First-principles data

HSE06 gives the Sr-Ca-Hg-Pb compound SrCaHgPb in F4̄3m a calculated E_g of 0.33 eV.

HSE06 predicts that La₄Sn₅Ge₂ (lanthanum tin germanide) in P2/m has a calculated E_g of 0.00 eV.

HSE06 predicts that Al2PuCl8 in C2/c has a calculated E_g of 2.40 eV.

r2SCAN predicts that Sc₂Ni₃PtSi₄ (scandium nickel platinum silicide) in P4̄m2 has a calculated E_g of 0.00 eV.